Calculated properties

formula  symmetry  system  functional  remark  result  experimental value
KH2PO3S  Cm  (001) biaxial strain, ε = +2%  PBEsol  without LO-TO splitting  highest zone-center phonon 2396 cm-1  -
Sn5S2Se2Te  C2/m  on the lattice of Ge5S2Se2Te  r2SCAN  -  density of states within about 0.2 eV of the Fermi level 0.099 states/eV per atom  -
IrMn3Ti2Hf2  Pmmm  -  PBEsol  -  lattice constant a 3.074 Å; lattice constant b 4.342 Å; lattice constant c 8.675 Å; density 11.61 g/cm³; mean distance to the nearest neighbour 2.630 Å; shortest distance from Mn to its first shell of neighbours 2.588 Å  -
Y2AsSb  P3m1  1.5 GPa  HSE06  -  calculated band gap 0.00 eV  -
ε-cobalt  P4132  -  HISS  -  density of states within about 0.4 eV of the Fermi level 0.257 states/eV per atom; spin polarisation near the Fermi level -31.84 %; largest spin moment on one atom 2.039 μB  Co (phase not stated): ordered moment = 1.71 μB (for Co, spin moment, 3d plus 4s, neutron diffraction)
AuAg4  I4/mmm  -  PET-MAD-S 1.6 (machine-learned potential)  -  formation energy -0.02 eV/atom  -
Cu5PtCo  Cm  -  LDA  -  density of states within about 0.2 eV of the Fermi level 0.735 states/eV per atom; spin polarisation near the Fermi level -52.46 %; largest spin moment on one atom 1.446 μB  -
Ni4PdTi  F-43m  [001] axis strained uniaxially by +1.2%  PBEsol  -  density of states within about 0.2 eV of the Fermi level 1.069 states/eV per atom; energy relative to the unstrained cell 1.220 meV/atom; uniaxial stress, positive in tension 2.895 GPa  -
MgK2SnS4  P-42m  on the lattice of MgAg2SnS4  r2SCAN0  -  calculated band gap 3.80 eV  -
PtCo2Fe9  P4/mmm  -  SevenNet-0 (machine-learned potential)  doubtful: it relaxed to a cell whose proportions differ from the given one's by over 8%  bulk modulus 239 GPa  -
SrBaO2  P4/mmm  -  HISS  -  calculated smallest direct gap 4.195 eV; shear modulus (Hill average) 48.40 GPa; Young's modulus (Hill average) 122.7 GPa; elastic constant C11 150.9 GPa; elastic constant C12 59.74 GPa; elastic constant C13 52.85 GPa  -
GaV2C MAX phase  -  -  AM05  -  density of states within about 0.2 eV of the Fermi level 0.566 states/eV per atom  -
Ti3NbC3  Cmcm  -  PBEsol  -  bulk modulus 232 GPa  -
Cu5Rh  Cmmm  -  PBEsol  -  elastic Debye temperature 352.9 K  -
Cd4GeSiO8  P2/m  -  LAK  doubtful: it includes the strain energy of another functional's geometry  formation energy -1.75 eV/atom  -
CrAlF6  P4/mmm  spins up-up-down  PBEsol+U  doubtful  energy relative to the parallel start -16.89 meV per Cr atom  -